formula & space group & case & theory & remark & result \\
\hline
RuCl2(CO)3 + SiH2 → Ru(SiH2Cl)Cl(CO)3 (insertion, gas phase) & - & - & CCSD(T)//ωB97X-D3(BJ) & the same calculation in ωB97M-V missed its lab check on transition metals' reaction enthalpies & enthalpy of reaction at 298 K -367.4 kJ mol⁻¹ \\
the reaction NH* → H* + N* on Mo/N-terminated β-Mo2N(001) & - & - & rev-vdW-DF2 & - & length of the breaking N-H bond in the transition state 1.45 angstrom; imaginary frequency of the transition state (magnitude, rigid slab) 1241 cm^-1; net atomic Bader charges summed over the adsorbate in the transition state -1.17 e; ΔZPE‡ (forward) -0.15 eV \\
wurtzite AlN with 41.7% Sc on the cation sublattice, the Sc atoms filling neighboring basal planes in turn & - & σ = 0, Al28Sc20N48 cell, uniform +P → layered hexagonal → −P switching & r2SCAN & - & ferroelectric polarization Ps along c, half of the total reversal 2P_s 115.2 μC/cm2 \\
the gas-phase ion-pair formation e⁻ + Ir(C2H4) → Ir⁻ + C2H4⁺ + e⁻ & - & - & B2GP-PLYP-D3(BJ)//ωB97X-D3(BJ) & not checked against measurements & 0 K thermochemical threshold energy 10.93 eV \\
t-Hf0.5Zr0.5O2 (110) slab in vacuum (P42/nmc, 2 cation layers) & - & indexing cell 3.6 × 3.6 × 5.2 Å, alternate-plane Hf/Zr order, substitution per face: 2 × (2 F for one O) per 26 Å² & one-shot HSE06 on r2SCAN+rVV10 orbitals and geometries & not checked against measurements & polymorph energy of the bulk from which the slab was cut, measured from the monoclinic (P21/c) bulk 125.9 meV per cation \\
gaseous AuCl2⁻ & - & singlet, anion of: gold dichloride & ωB97X-D3(BJ) & - & central atom–ligand distance d(Au–Cl) 2.295 angstrom; chlorine–gold–chlorine angle 180 deg \\
Σ11 (441)/(-2-25)[1-10] asymmetric tilt grain boundary in CsCl-type IrAl & - & - & r2SCAN & not checked against measurements & grain-boundary energy γGB 1.509 J/m^2; excess volume per unit interface area 0.60 angstrom \\
4H-SiC & P63mc & F on C's site next to a vacancy of C, 4H polytype, charge +2, spin 1/2, on the quasi-cubic site of C and the quasi-cubic site of C, about C1 symmetry, nucleus: C with 4 Si at 1.87 to 1.89 Å, 1.87 Å from the atom with the most spin & r2SCAN on HSE06 geometries & - & integrated spin magnetization in the atom's Voronoi volume 0.055 electrons \\
TaBr2 adsorbed on Si-terminated TaSi2(10-12) & - & - & rev-vdW-DF2 & - & d(Ta_ads–Si_surf), shortest 2.56 angstrom; shortest bond from adsorbate Ta to surface Ta 3.06 angstrom; d(Br_ads–Ta_surf), shortest 2.79 angstrom; maximum Ta–Br bond distance in the adsorbate 2.69 angstrom \\
reaction Ru(cod)(CO)3* → Ru(CO)3* + cod* on Ru(0001) & - & cod: 1,5-cyclooctadiene & RPBE//rev-vdW-DF2 & this method puts whole depositions too far uphill; a ligand is bound by another atom than usual & reaction energy relative to isolated adsorbed species, without coadsorbate interactions 0.02 eV \\
bare, unpassivated (110) RuAl & - & surface Ru atom (bonded to 6 Al and 4 Ru, and to P of the adsorbate; 0.1 Å above the adsorbate-free surface's top heavy atom) beside intact adsorbed PCl3, θ = 1.00 nm⁻² & RPBE ΔSCF on r2SCAN+rVV10 geometries & its lab check passed, but had no case like this; at best metastable, as a reacted form is lower & ruthenium 3d5/2 core-electron binding energy shift (ΔCEBE) from the same level in the substrate 0.41 eV \\
the reaction NbH(Cp)* → Nb(Cp)* + H* on Si-terminated NbSi2(10-12) & - & - & harmonic transition-state theory on RPBE//rev-vdW-DF2 & - & decadic logarithm of the forward rate coefficient in s⁻¹ at 200 °C 8.4; decadic logarithm of the forward rate coefficient in s⁻¹ at 300 °C 9.3; decadic logarithm of the forward rate coefficient in s⁻¹ at 400 °C 9.9; log10 of the reverse reaction rate per site in s⁻¹ at unit coverages and 300 °C 8.0 \\
amorphous InGaZnO_x (In/Ga/Zn molar ratio 2/3/1) & - & Zn atom (bonded to 5 O at 1.92 to 2.33 Å), sample 2, generated by quenching, no defect introduced & HSE06 on r2SCAN geometries & such values missed their lab check; a learned potential made the glass & ⁶⁷Zn quadrupole coupling C_Q (eQV_zz/h) 28.1 MHz \\
dissociative electron attachment to gas-phase NiO producing Ni⁻ and O & - & - & ωB97M-V//ωB97X-D3(BJ) & not checked against measurements; the double hybrid and the other functionals disagree & 0 K thermochemical threshold energy 2.58 eV \\
bare TiN(100) & - & ordered monolayer of the thiol C2H6S (R-SH → RS* + ½ H2, R = ethyl), 3.2 molecules per nm², 2 per cell & rev-vdW-DF2 & this kind of calculation missed its lab check; such changes were mostly too negative & coating-induced work function change 0.75 eV \\
Li1 Lu1 Sn1 & P63mc & r²SCAN geometry & r2SCAN+SOC + Boltzmann transport with a constant relaxation time & the same calculation in r2SCAN missed its lab check on Hall coefficients for a constant mean free path; a component's sign depends on the scattering that is assumed & 295 K ordinary Hall coeff. (low field, B along a, − for electrons, + for holes) 3.02 ×10⁻¹⁰ m³/C; RH (ordinary, B → 0, B ∥ c, T = 295 K, negative if electron-like) 11.0 ×10⁻¹⁰ m³/C; ordinary Hall coefficient R0 in the weak-field limit at 295 K, averaged over directions (negative for electron-like carriers) 5.68 ×10⁻¹⁰ m³/C \\